First-principles data

Ti (space group P63/mmc), Rh on Ti's site at the I2 stacking fault on (0001) | r²SCAN (remark: this method probably overstates the magnetism) | local magnetic moment on Rh in the site adjacent to the fault plane: 0.01 μB